r2SCAN run on Mn10O9 in P-4 finished: formation energy = -1.79 eV/atom
PBE run on KBF4 in F-43m finished: density = 1.07 g/cm³, energy above competing phases = 54 meV/atom, cohesive energy = 4.93 eV/atom; vs experiment: KBF4 (Pnma): density 2.505 g/cm³ (293 K)
r²SCAN+rVV10 run on Bi7O5F11 in C2 finished: formation energy = -2.25 eV/atom
r²SCAN+rVV10 run on GdZnON in R-3m finished: calculated least direct gap = 1.83 eV
r2SCAN run on EuGaGe in P-3m1 finished: bulk modulus = 55 GPa
r2SCAN run on TlBa2SbO6 in Fm-3m finished: volume = 14.9 Å³/atom
r²SCAN+rVV10 run on CsNaH2 in P4/nmm finished: formation energy = -0.30 eV/atom
r2SCAN run on barium monoaluminate (BaAl2O4) in P212121 finished: density = 4.07 g/cm³, energy above competing phases = -22 meV/atom, cohesive energy = 6.27 eV/atom; vs experiment: BaAl2O4 (P63): density 3.99 g/cm³